Formula  System  Theory  Remark  Result
gas-phase reaction Ru(chd)(CO)3 → Ru(chd)(CO)2 + CO  chd: 1,3-cyclohexadiene  optB88-vdW//PBE0-D3(BJ)  the same calculation in ωB97M-V missed its lab check  molar reaction enthalpy at 298 K 170.0 kJ/mol
gas-phase reaction SiH3N(C(CH3)(NCH3))(CH3) → SiHN(C(CH3)(NCH3))(CH3) + H2  -  rev-vdW-DF2//PBE0-D3(BJ)  not checked against measurements  molar reaction enthalpy at 298 K 93.6 kJ/mol
gas-phase reaction CH3C(O)OH + Si(OCH3)(OSiH3)3 → CH3OH + Si(OSiH3)3(OC(O)(CH3))  second reactant: a molecular model of a methoxy group; surface modeled: silica  ωB97M-V//ωB97X-D3(BJ)  not checked against measurements  ΔH of reaction at 298 K 2.2 kJ/mol; reaction Gibbs free energy (T = 100 °C, p = 1 bar) 13.7 kJ/mol; reaction Gibbs free energy (T = 200 °C, p = 1 bar) 15.8 kJ/mol; reaction Gibbs free energy (T = 300 °C, p = 1 bar) 17.6 kJ/mol; reaction Gibbs free energy (T = 400 °C, p = 1 bar) 19.3 kJ/mol
the gas-phase reaction Y(OtBu)3 → Y(OH)(OtBu)2 + Me2C=CH2  -  CCSD(T)//PBE0-D3(BJ)  not checked against measurements  enthalpy change of the reaction at 298 K 66.7 kJ/mol
gas-phase reaction MgEt2 + NH3 → MgEt(NH2) + C2H6  -  ωB97M-V//PBE0-D3(BJ)  not checked against measurements  enthalpy change of the reaction at 298 K -91.5 kJ/mol; ΔGr at 298 K and 1 bar -96 kJ/mol; ΔGr at 500 K and 1 bar -99 kJ/mol; ΔGr at 700 K and 1 bar -103 kJ/mol
silyl-transfer reaction WF6 + Si2H6 → W(SiH3)F5 + SiH3F in the gas phase  -  CCSD(T)//ωB97X-D3(BJ)  not checked against measurements  ΔH of reaction at 298 K 28.2 kJ/mol
gas-phase reaction TiCl3 → TiCl2 + Cl  -  ωB97M(2)//PBE0-D3(BJ)  -  molar reaction enthalpy at 298 K 433.6 kJ/mol
gas-phase reaction MoH2Cp2 + Si(OH)4 → MoH2(OSi(OH)3)Cp + CpH  second reactant: a molecular model of a silanol, in a model with no Si-H; surface modeled: silica  PBE0-D3(BJ)//ωB97X-D3(BJ)  not checked against measurements  ΔH of reaction at 298 K 144.5 kJ/mol
the gas-phase protolysis SiCl(CH3)3 + CH3OH → Si(CH3)3(OCH3) + HCl  -  CCSD(T)//ωB97X-D3(BJ)  -  ΔH of reaction at 298 K 2.2 kJ/mol
gas-phase reaction AlH2(N(CH3)2) → AlH2(CH3NCH2) + H  -  PBE0-D3(BJ)  not checked against measurements  molar reaction enthalpy at 298 K 363.1 kJ/mol; ΔrS at 298 K, 1 bar 130 J/(mol K)
gas-phase reaction AlMe2(O2CH) → AlHMe2 + CO2  -  r2SCAN-D4//PBE0-D3(BJ)  not checked against measurements  enthalpy change of the reaction at 298 K 186.7 kJ/mol
gas-phase reaction cyclo[C(CCH)CHCHCHCHCH] → cyclo[C(CCH)CHCCHCHCH] + H  -  r2SCAN+rVV10//PBE0-D3(BJ)  -  molar reaction enthalpy at 298 K 448.4 kJ/mol